Computed values

Nb5Au2 [I4/mmm], neutral Nb vacancy (next to 14 Nb), 35-atom cell; r²SCAN; average nearest-neighbor outward relaxation at the defect site -0.004 Å; maximum host-atom displacement Δr_max 0.079 Å
Cu2 Ni1 Pd3 [P4/mmm], neutral V_Pd (next to 8 Cu), 24-atom cell; PBEsol; average nearest-neighbor outward relaxation at the defect site -0.141 Å; maximum host-atom displacement Δr_max 0.141 Å
Co1 In1 Ni2 Sb1 [P-6m2], neutral Ni_Sb, 30-atom cell; r²SCAN; average nearest-neighbor outward relaxation at the defect site -0.065 Å; maximum host-atom displacement Δr_max 0.141 Å
Ge3 La1 [R-3m], neutral V_La (site 2 of 2), 48-atom cell; PBEsol; average nearest-neighbor outward relaxation at the defect site -0.183 Å; maximum host-atom displacement Δr_max 0.281 Å
Ca1 Ga2 N4 Si1 [I-42m], neutral V_Si, 32-atom cell; HSE06; average nearest-neighbor outward relaxation at the defect site 0.335 Å; maximum host-atom displacement Δr_max 0.359 Å
Hf1 Mg1 O7 Ti2 [C2], neutral V_O (site 3 of 4), 33-atom cell; HSE06; average nearest-neighbor outward relaxation at the defect site -0.255 Å; maximum host-atom displacement Δr_max 0.360 Å
Al3 Ni1 Y3 [P-1], neutral V_Al (next to 2 Al and 3 Ni), 28-atom cell; r²SCAN; average nearest-neighbor outward relaxation at the defect site 0.029 Å; maximum host-atom displacement Δr_max 0.251 Å
Ga1 Pt1 Rh6 [C2/m], neutral V_Pt, 32-atom cell; r²SCAN; average nearest-neighbor outward relaxation at the defect site -0.059 Å; maximum host-atom displacement Δr_max 0.067 Å
Ag1 Rb1 S2 Zn1 [Cmme], neutral V_Zn, 40-atom cell; r²SCAN; average nearest-neighbor outward relaxation at the defect site 0.263 Å; maximum host-atom displacement Δr_max 0.274 Å
Ga6 Pt1 Sr1 [P4/mmm], neutral V_Ga (9-fold site), 32-atom cell; r²SCAN; average nearest-neighbor outward relaxation at the defect site -0.057 Å; maximum host-atom displacement Δr_max 0.241 Å
Li6NCl3 [P-3m1], neutral Cl-on-N antisite, 40-atom cell; PBEsol; average nearest-neighbor outward relaxation at the defect site 0.288 Å; maximum host-atom displacement Δr_max 0.410 Å
Al1 Ga3 N4 [Pmm2], neutral Ga_Al, 32-atom cell; HSE06; average nearest-neighbor outward relaxation at the defect site 0.050 Å; maximum host-atom displacement Δr_max 0.050 Å
Sc6ReO12 [R-3], neutral O vacancy (4-fold site), 38-atom cell; HSE06; average nearest-neighbor outward relaxation at the defect site 0.243 Å; maximum host-atom displacement Δr_max 0.449 Å
Co6 Ge1 V1 [P4/mmm], neutral Vac_V, 32-atom cell; r²SCAN (remark: doubtful); average nearest-neighbor outward relaxation at the defect site -0.048 Å; maximum host-atom displacement Δr_max 0.066 Å
Sr2LuNbO6 double perovskite, neutral V_Lu, 40-atom cell; r²SCAN; average nearest-neighbor outward relaxation at the defect site 0.042 Å; maximum host-atom displacement Δr_max 0.557 Å
NiAgCu4Al2 [R3m], neutral Al-on-Ag antisite, 32-atom cell; r²SCAN; average nearest-neighbor outward relaxation at the defect site -0.029 Å; maximum host-atom displacement Δr_max 0.266 Å